tetragonal AgAu₂NbTe₄ (P4̄2m) / r²SCAN+rVV10 / volume: 30.5 Å^3/atom
rhombohedral Cs₆ZnTl₆Ge₆ (R3̄) / r2SCAN meta-GGA / volume: 39.8 Å^3/atom
CaMgS2 (R-3m) / r2SCAN meta-GGA / volume: 20.3 Å^3/atom
monoclinic HgBiSb (Cm) / r²SCAN+rVV10 / volume: 30.3 Å^3/atom
triclinic Cs₂Ag₂Cu₂TaVTe₈ (P1) / r²SCAN+rVV10 / volume: 33.0 Å^3/atom
tetragonal ordered HgGa₂Ge₀.₅Si₀.₅P₄ (P4̄2m) / HSE06 hybrid DFT / volume: 21.1 Å^3/atom
monoclinic BaAg₆Al₂ (C2/m) / r2SCAN meta-GGA / volume: 21.6 Å^3/atom
TiRu6Ga5 (Cmmm) / r2SCAN meta-GGA / volume: 13.6 Å^3/atom
trigonal V₂Au₃N (P3̄m1) / r2SCAN meta-GGA / volume: 14.2 Å^3/atom
rhombohedral Na₂YScSeS₃ (R3m) / r2SCAN meta-GGA / volume: 22.1 Å^3/atom
LiYH4 (I41/a) / r2SCAN meta-GGA / volume: 10.9 Å^3/atom
cubic Hf₆TaN₈ (Fm3̄m) / r2SCAN meta-GGA / volume: 12.0 Å^3/atom